Calculated properties

[r2SCAN ΔSCF on r2SCAN+rVV10 geometries] bare MgO (100) substrate, F atom (bonded to Mg of the surface; one of 2 alike) of reacted NF3 (split into FN (on Mg and O) and 2 × F (on Mg)), adsorbate coverage of 0.71 per nm² (remark: not checked against measurements; other products may be lower; less sure, as electrons probably drifted into a level that the hole pulls down): EB(F 1s) − EB(F 1s, F bonded to N in NF₃ gas) = -7.93 eV, electronic relaxation part of the fluorine 1s XPS shift, referenced to F attached to N in NF₃ vapour = -2.22 eV
[r2SCAN ΔSCF on r2SCAN+rVV10 geometries] Ge(100)-(2×1), with one OH and one H on each dimer, and every OH on the same side of the row, F atom (in F2N; bonded to N; one of 2 alike) of reacted NF3 (split into F2N (on Ge) and F (on Ge)), coverage 0.78 per nm² (remark: not checked against measurements; other products may be lower; less sure, as electrons probably drifted into a level that the hole pulls down): EB(F 1s) − EB(F 1s, F bonded to N in NF₃ gas) = -4.04 eV, electronic relaxation part of the fluorine 1s XPS shift, referenced to F attached to N in NF₃ vapour = -2.94 eV
[HSE06 ΔSCF on r2SCAN+rVV10 geometries] (101) surface of α-cristobalite SiO₂ with a single-silanol density of 4.9 nm⁻², F atom (in F4W; bonded to W; accepting an H bond from O; one of 2 alike) of the adsorbed product of the step O-H* + O-WF5* → (O)2WF4* + HF (earlier: WF6 binds at O-H and loses F as HF), adsorbate coverage of 0.61 per nm² (remark: not checked against measurements; the product may have lower forms; less sure, as electrons probably drifted into a level that the hole pulls down): EB(F 1s) − EB(F 1s, F bonded to W in WF₆ gas) = -1.51 eV
[PBEsol ΔSCF on r2SCAN+rVV10 geometries] bare GaN(10-10), F atom (bonded to W, and to Ga of the surface; F-W 2.07 Å, F-surface Ga 1.98 Å) of intact adsorbed WF6, coverage 1.01 per nm² (remark: not checked against measurements; partly dissociated, with a bond stretched by over 18%): EB(F 1s) − EB(F 1s, F bonded to W in WF₆ gas) = -2.86 eV